GGA-PBE predicts that an ultrathin sheet of PbSe (Cmcm, No. 63) (1 layer) has an E_vac − E_CBM of 3.18 eV. Experimentally, PbSe (Fm-3m) has an electron affinity of 4.2 eV.
r²SCAN predicts that ordered Ta0.75Nb0.25C (Pm-3m, No. 221) has an electronic density of states near the Fermi level (within about 0.4 eV) of 0.316 states/eV per atom and an enthalpy of mixing ΔH_mix from the Fm-3m end members TaC and NbC of -1.271 meV atom⁻¹.
vdW-DF-cx predicts that an ultrathin sheet of hexagonal MoTe2 (1 layer) has an average electron effective mass of 0.57 mₑ.
GGA-PBEsol predicts that the (11-20) surface of ferroelectric LiTaO3 (R3c) (7.8 Å film) has an E_vac − E_CBM of 3.92 eV.
r2SCAN+rVV10 predicts that ReW2MoTe8 (Pm, No. 6) (remark: doubtful: it includes the strain energy of another functional's geometry) has a ΔHf of -0.11 eV atom⁻¹.
GGA-PBEsol gives a SrZrO2(11-20) slab (R3m, No. 160) (3.6 Å film) a vacuum work function of 2.43 eV.
GGA-PBE gives a cubic GaAs(110) slab (6.1 Å film) a surface formation energy of 0.60 J/m2. Experiment gives the (110) surface of GaAs (F-43m) a surface energy of 0.76 J/m² ((110) face, fracture surface energy).
GGA-PBEsol gives an Al3As2Sb(11-20) slab (P3m1, No. 156) (4.1 Å film) an E_vac − E_CBM of 3.79 eV.
SevenNet-0+D3(BJ) (machine-learned potential) gives ordered W0.25Mo0.75S2 (P-6m2, No. 187) a K0 of 74 GPa.
GGA-PBE gives the (100) surface of Ga2AlPAs2 (I-4m2) (5.9 Å film) a VBM depth below vacuum of 5.12 eV.
r²SCAN gives In2AlGaO6 (Cm, No. 8) (remark: doubtful: it includes the strain energy of another functional's geometry) an enthalpy of mixing ΔH_mix from the Cm end members InGaO3 and InAlO3 of -7.290 meV atom⁻¹.
GGA-PBE predicts that a neutral Na-site vacancy (site 2 of 2) in NaAgCl2 (P2/m, No. 10) (24-atom cell) has a computed largest energy gap near the Fermi level of 2.122 eV and a computed E_LUMO − E_HOMO of 0.000 eV.